Crystal & Symmetry & System & Theory & Remark & ΔEf [eV per atom] & experimental value \\
\hline
Ti4MnCr & Cmmm & 1 + 1 superlattice & GGA-PBEsol & - & -0.06 & - \\
Fe3Pd2Pt2Ni & P4/nmm & 2 + 2 superlattice & rVV10 & - & -0.10 & - \\
CrCo2Ru & I-4m2 & - & r²SCAN & - & 0.30 & - \\
ordered Ba0.5Sr0.5CdBiH & P4mm & 1/1 superlattice & GGA-PBEsol & - & -0.50 & - \\
cubic perovskite yttrium orthoaluminate & - & - & r²SCAN & - & -3.58 & YAlO3 (perovskite, Pnma): formation enthalpy = -1813.4 kJ/mol (298 K) \\
Nb6GeSb & P-4m2 & 2/2 superlattice & HSE & - & -0.41 & - \\
TiNbCu4Al2 & P4/mmm & 1/1 superlattice & r²SCAN & - & -0.19 & - \\
B19 TiAu martensite & - & - & AM05 & - & -0.42 & - \\
La2Y2PTeSe2 & P2/m & 2 + 2 superlattice & GGA-PBEsol & - & -1.77 & - \\
ScInSe2 & R3m & - & SG4 & - & -1.14 & - \\
hafnium diantimonide (HfSb2) & P4/nmm & - & PET-MAD-S 1.6 (machine-learned potential) & - & -0.40 & - \\
BaNi2Ga & R-3m & - & optPBE-vdW & doubtful: it includes the strain energy of another functional's geometry & -0.35 & - \\
NbMoAs2 & Imm2 & 1/1 superlattice & HSE & - & -0.57 & - \\
UBiTe & P4/nmm & - & TM & doubtful: it includes the strain energy of another functional's geometry & -0.51 & - \\
MgCoPtIn & P4/mmm & 1/1 superlattice & GGA-PBEsol & - & -0.28 & - \\
CaLaTe2 & P4/mmm & - & HSE & - & -1.79 & - \\
AgBi & Pmma & - & mBEEF & doubtful: it includes the strain energy of another functional's geometry & 0.07 & - \\
Ti3Sb & Cmcm & - & SCAN & doubtful: it includes the strain energy of another functional's geometry & -0.42 & - \\
MgPbP2 & I-42d & - & rSCAN & - & -0.22 & - \\
HfTiS4 & P-6m2 & 1 + 1 superlattice & r2SCAN+D3(BJ) & - & -1.51 & - \\
Ti2Si & P4/nmm & - & DFT-LDA & - & -0.70 & - \\
Sc3InS6 & R3 & - & GGA-PBEsol & - & -1.57 & - \\
CaCoRuSiGe & P4mm & 1/1 superlattice & r²SCAN & - & -0.55 & - \\
YAgTe2 & P-3m1 & - & GGA-PBEsol & - & -0.90 & - \\
GdRuPd & Imma & - & PET-OMat-S (machine-learned potential) & - & -0.50 & - \\
Si2Ge2N4SO & Cm & 1 + 1 superlattice & GGA-PBEsol & doubtful: two programs disagree under PBEsol & -0.85 & - \\
SrMgPF & P4/nmm & - & mBEEF & - & -2.27 & - \\
Sc2AsBi & R-3m & - & GGA-PBEsol & - & -1.05 & - \\
BaCa2Zn2CdIn & R3m & 1 + 1 superlattice & PET-MAD-S 1.6 (machine-learned potential) & - & -0.33 & - \\
Na2SrSeS & P-3m1 & 2/2 superlattice & PET-OMat-S (machine-learned potential) & - & -1.47 & - \\
MnFePt2Ni4 & P-4m2 & 2/2 superlattice & GGA-PBEsol & - & -0.15 & - \\
Co2PdNi3 & P3m1 & - & GGA-PBEsol & - & 0.08 & - \\